Formula  Functional  Remark  Adsorption energy of the atom from vacuum, after it has incorporated into or reconstructed the surface [eV]
single adatom of Mo on the Cu(111) substrate capped with one pseudomorphic Ru layer  PBEsol  the same calculation in r2SCAN+rVV10 missed its lab check on metal adatoms; the added element's arrangement is assumed; one such structure, met by chance  -7.551